GGA-PBEsol predicts that orthorhombic Al4AsSb3 [Amm2] has a lowest optical phonon at the zone centre (negative if imaginary) of 46.07 cm⁻¹, a mean lattice thermal conductivity at 300 K of 28.55 W/(m K) and a mean lattice thermal conductivity at 300 K with a single isotope of each element of 29.00 W/(m K).